We ran HSE06 hybrid DFT on Pb3Os2O8 (P2/m) and found that its volume is 16.6 Å³/atom.

When Bi2SnS5 (C2/m) is calculated with r2SCAN meta-GGA, the formation energy is -0.43 eV/atom.

We ran r2SCAN meta-GGA on MnCoPtSi (F-43m) and found that its computed band gap is 0.00 eV.

When Bi2CuCoO6 (P21/m) is calculated with HSE06+D3, the computed least direct gap is 1.57 eV and the density is 8.19 g/cm³.

We ran DFT (PBEsol) on Hf5Nb3 (Pmma) and found that its formation energy is 0.01 eV/atom.

When CuMnRh2O5 (P-6m2) is calculated with r²SCAN+U, the shear modulus is 50.5 GPa and the Young's modulus is 140 GPa.

We ran r2SCAN meta-GGA on ZnGaN2 (P-3m1) and found that its formation energy is -0.22 eV/atom.

We ran r²SCAN+U on CaMnO(SeO3) (R-3) and found that its volume is 15.2 Å³/atom.